When Ti8Al4CN3 (space group P-3m1) (-3% uniaxial strain along [1-100]) is calculated with PBEsol, the V/N is 13 Å^3/atom. We ran rVV10 on C₅Cl₃BrOS (space group P2₁/c, monoclinic) (remark: doubtful) and found that its reciprocal of the direction-averaged inverse hole effective mass is 4.750 m₀.